Simulation summary

* ordered InP0.6Sb0.4(11-20) surface in R3m, no. 160, thickness t = 4.3 Å: PBE0 theoretical band gap 2.73 eV
* ordered YSc0.5Al0.5N2 in R-3m, no. 166: DFT (LDA) lattice constant a 3.225 Å, lattice constant c 31.23 Å